## bare α-Al2O3(1-102), ordered monolayer of the phosphonic acid C12H27O3P (R-PO(OH)2 → RPO3H* + H*, R = dodecyl, H* on a surface anion), 4.11 molecules per nm², 1 per cell
optB88-vdW on rev-vdW-DF2 geometries results
remark: not checked against measurements
reaction energy per molecule relative to the uncoated surface and gas-phase molecules (negative = favorable): -5.49 eV

## bare rutile TiO2(110), ordered monolayer of the carboxylic acid C12H22O2 (R-COOH → RCOO* + H*, R = undec-10-enyl, H* on a surface anion)
BEEF-vdW on rev-vdW-DF2 geometries results
remark: not checked against measurements; sensitive to the slab's thickness; a small difference, which magnifies errors; at one density or more, not every molecule is bonded to the surface; at one density or more, protons moved, so the layer isn't quite the equation's product
differential reaction energy per molecule from 3.49 to 5.23 molecules/nm² (negative = favorable): -1.0 eV